Calculations on orthorhombic Au1 Si4 (Ccce, No. 68) (P = 10 GPa) with DFT-PBEsol yield a volume of 15 Å³ per atom. Calculations on L12 TiPt3 (Pm-3m) with PET-OMat-S (machine-learned potential) yield a shear modulus (Hill average) of 102.9 GPa, a Young's modulus (Hill average) of 268.4 GPa, an elastic constant C11 of 323.6 GPa, an elastic constant C12 of 180.2 GPa, an elastic constant C44 of 131.1 GPa and a Poisson's ratio (Hill average) of 0.304. With DFT-PBE, we obtain for tetragonal Al1 In1 P2 (P4̄m2, No. 115) (-1% strain applied along the [001] axis) an energy relative to the unstrained cell of 0.486 meV/atom and a uniaxial stress, positive in tension of -0.651 GPa. With rVV10, we obtain for monoclinic Pt1 Se4 W1 (P2/m, No. 10) a density of states within about 0.2 eV of the Fermi level of 0.557 states/eV per atom. With DFT-PBE, we obtain for cubic HgTe (F4̄3m, No. 216) (-0.8% strain applied along the [110] axis) an energy relative to the unstrained cell of 0.245 meV/atom and a uniaxial stress, positive in tension of -0.275 GPa. With DFT-PBEsol, we obtain for Li6SbBi (R-3m) (+0.5% biaxial strain in the (0001) plane) a computed band gap of 0.5 eV. Calculations on trigonal N6 Nb4 Ta1 Ti1 (P3m1, No. 156) with DFT-r2SCAN yield a volume of 11 Å³ per atom. With DFT-PBE, we obtain for orthorhombic F3 Li2 Na1 (Immm, No. 71) a hole mass (harmonic mean over directions) of 2.371 m_e, a shear modulus (Hill average) of 34.82 GPa and a Young's modulus (Hill average) of 86.19 GPa.